Computed values

[one-shot HSE06 on r2SCAN+rVV10 orbitals and geometries] polar o-phase (Pca21) ZrO₂ (110) film with 8 layers of metal ions and vacuum on both sides, bulk P along [001], 3 surface oxygen per face per 37 Å² cell replaced, each by 2 fluorine atoms (remark: not checked against measurements; it may have no barrier to the lower form; only metastable; the k-mesh can miss a band edge): E_vac − E_CBM(bulk) averaged over both faces = 4.87 eV